Simulation summary

Q: What does r2SCAN+rVV10 give for Ca-doped polar orthorhombic HfO<sub>2</sub> (Pca2₁) with Ca on 3.12% of cation sites and charge-compensating vacancies on 1.56% of O sites (in-plane lattice fixed to the polar phase's (001) plane at -1% biaxial strain, most stable orientation of this phase, one Hf<sub>31</sub>CaO<sub>63</sub> special quasirandom structure)?
A: The Bader charge of Ca (average) is 1.57 e, the Bader charge of Hf (average) is 2.73 e and the Bader charge of O (average) is -1.37 e.

Task: estimate the r2SCAN+rVV10 result for Ca-doped polar orthorhombic Hf<sub>0.5</sub>Zr<sub>0.5</sub>O<sub>2</sub> (Pca2₁) with Ca on 3.12% of cation sites and charge-compensating vacancies on 1.56% of O sites ((111) thin film under -3% biaxial strain, one quasirandom Zr<sub>16</sub>Hf<sub>15</sub>CaO<sub>63</sub> supercell).
Answer: Bader charge of Ca (average) 1.57 e, Bader charge of Hf (average) 2.72 e, Bader charge of Zr (average) 2.68 e and Bader charge of O (average) -1.35 e